hexagonal La2O3, H_i-O_i complex, most favourable atomic arrangement for each defect charge; HSE06 (remark: not checked against measurements); ΔE_form at ε_vol = -1.5% (hydrostatic), q = +1, E_F at VBM: 230 meV; ΔE_form at ε_vol = +1.5% (hydrostatic), q = +1, E_F at VBM: -224 meV; formation energy at -2% (001) biaxial strain relative to the unstrained crystal, charge state +1, Fermi level at the valence band maximum: 366 meV; formation energy at +2% (001) biaxial strain relative to the unstrained crystal, charge state +1, Fermi level at the valence band maximum: -288 meV; change in defect formation energy at -1% strain under uniaxial stress along [100] for charge state +1, most favorable orientation, Fermi level at the VBM: 31 meV; change in defect formation energy at +1% strain under uniaxial stress along [100] for charge state +1, most favorable orientation, Fermi level at the VBM: -33 meV
amorphous InGaZnO4 cooled from the melt at 3 K/ps, In atom (bonded to 5 O; 3.21 Å from the defect) at interstitial H (charge +1; as a hydroxyl; nearest metals Zn at 2.6 Å, Ga at 2.6 Å, Zn at 2.7 Å, In at 2.8 Å and In at 3.2 Å); LAK on r2SCAN geometries (remark: such values missed their lab check, which had only other elements; a learned potential made the glass; includes a lasting rearrangement of the glass); nuclear quadrupole interaction constant C_Q(¹¹⁵In): 186 MHz
C-adsorbed hcp Ru(10-11) surface with one C adatom per surface cell, termination with d₁₂ = 0.34 Å as cut, surface area per cell 105 Å²; PBEsol + Boltzmann transport (remark: the same calculation in r2SCAN missed its lab check); diffuse scattering fraction 1 - p (0 for specular scattering): 0.635; direction-averaged (ρ − ρ_bulk)·d per surface of a thick film: 5.75 μΩ cm nm; surface-scattering contribution to the resistivity–thickness product per surface, thick-film limit, current along [1-210]: 5.44 μΩ cm nm; surface-scattering contribution to the resistivity–thickness product per surface, thick-film limit, current along [10-1-2]: 6.06 μΩ cm nm; σ_diff per defect: 12.2 Å²; Δ(ρt)/n_d with n_d in nm⁻² (clean surface as reference): 1.11 μΩ cm nm
ZrCl4 adsorption on the pristine TiN(111) slab with Ti termination, 1.08 intact molecules per nm²; r2SCAN+rVV10 (remark: partly dissociated, with a bond stretched by over 18%; may include a change of the slab's magnetic state; the slab's magnetism is unchecked; the slab's magnetism is probably much exaggerated; at best metastable, as a reacted form is lower in r2SCAN+rVV10); adsorbate net charge from Bader analysis: -2.59 e; change in work function on adsorption (ΔΦ): -1.08 eV; unsigned net spin moment of the adsorbate by Hirshfeld population analysis: 0.65 μ_B